According to vdW-DF, a 2D sheet of ordered W0.5Mo0.5SSe [Cm, No. 8] (1 layer) (remark: doubtful: it includes the strain energy of another functional's geometry) has a formation energy of -0.64 eV atom⁻¹.